With ωB97M-V//ωB97X-D3(BJ), we obtain for gaseous Rh(MeCp)(C2H4)2 (name: bis(ethylene)(methylcyclopentadienyl)rhodium) (remark: the ion is at best metastable) a rhodium 4d content of the orbital containing the added electron in the relaxed negative ion of 48 %, a carbon 2p content of the orbital containing the added electron in the relaxed negative ion of 46 % and an rms radius of the added electron's orbital at the anion equilibrium geometry of 2.1 Å. With ωB97M-V//ωB97X-D3(BJ), we obtain for gaseous Rh(PF3)2 (name: bis(trifluorophosphine)rhodium) a rhodium 4d content of the orbital containing the added electron in the relaxed negative ion of 71 %, a phosphorus 3p content of the orbital containing the added electron in the relaxed negative ion of 8 %, a rhodium 5s content of the orbital containing the added electron in the relaxed negative ion of 8 %, a phosphorus 3s content of the orbital containing the added electron in the relaxed negative ion of 7 % and an rms radius of the added electron's orbital at the anion equilibrium geometry of 1.5 Å.